DFT results

Formula; Space group; System; Functional; Remark; Density of states N(E) averaged over approximately EF ± 0.2 eV [states/eV per atom]
PdAu3Cu2In3; P-62m; (10-10) surface, 6.6 Å film; HSE06; -; 0.303
Hf2Rh2In; No. 127; -; HSE06; doubtful; 0.489
BaCd2; No. 74; -; PBEsol; -; 0.698
Ba3SnN; No. 194; -; r2SCAN+SOC; -; 0.873
Sr2InSn; Fm-3m; (110) surface, 11.3 Å film; PBEsol; doubtful; 0.609
(010)-oriented Pd4Cu5 surface; No. 71; 8.0 Å film; LDA; -; 0.675
(100)-oriented SrRhPdP2 surface; No. 119; 4.1 Å film; PBEsol; -; 0.636
(001)-oriented Ir2Rh surface; No. 71; 4.0 Å film; LDA; -; 1.955